AuAgBr4 [C2/c] by r2SCAN+D3(BJ) -> average Br nearest-neighbor distance 2.461 Å
MnCaBr5Cl [P1] by r2SCAN+rVV10 -> average Br nearest-neighbor distance 2.459 Å
Hg2I4BrCl [P1] by HSE06+D3 -> average Br nearest-neighbor distance 2.446 Å
CsTaOBr4 [C2] by r2SCAN -> average Br nearest-neighbor distance 2.551 Å
In2SeBrCl3 [Fmm2] by HSE06 -> average Br nearest-neighbor distance 2.613 Å
Hg3As2BrCl [P1] by HSE06+D3 -> average Br nearest-neighbor distance 2.538 Å
Sn4Cs4Br5Cl7 [Pm] by r2SCAN -> average Br nearest-neighbor distance 2.925 Å, average Cl nearest-neighbor distance 2.729 Å
TlWOIBr3 [Cm] by r2SCAN+rVV10 -> average Br nearest-neighbor distance 2.520 Å, average I nearest-neighbor distance 2.710 Å
OsK2O2BrCl3 [Fmm2] by HSE06 -> average Br nearest-neighbor distance 2.556 Å
BaHBrCl [Pm] by r2SCAN -> average Br nearest-neighbor distance 3.047 Å, average Cl nearest-neighbor distance 3.006 Å
AlNaCs2Br3F3 [Fmm2] by r2SCAN -> average Br nearest-neighbor distance 2.663 Å
Rb3KBrCl3F4 [Amm2] by r2SCAN -> average Br nearest-neighbor distance 2.235 Å
CaK2I2Br2 [Cm] by r2SCAN -> average Br nearest-neighbor distance 2.905 Å, average I nearest-neighbor distance 3.120 Å
TaCsOBrCl3 [P1] by r2SCAN -> average Br nearest-neighbor distance 2.536 Å
BeCsBr2Cl [Cmc21] by r2SCAN -> average Br nearest-neighbor distance 2.157 Å
Sn2Cs2Br4ClI [Amm2] by HSE06 -> average Br nearest-neighbor distance 2.843 Å